Calculated properties

[rev-vdW-DF2] SiH3SiH2 adsorbed on Co/Si-terminated CoSi(100) precovered with 1.9 (EtCp) per nm², 1.56 nm² cell (remark: this method missed its lab check on clean surfaces; the clean surface's cell may differ in width): change in adsorption energy from the clean surface (positive if weaker) = -0.02 eV